Crystal & Symmetry & Theory & G-modulus [GPa] & Modulus of elasticity in tension [GPa] \\
\hline
LiSc3O4 & I4/mmm & r²SCAN+rVV10 & 123 & 302 \\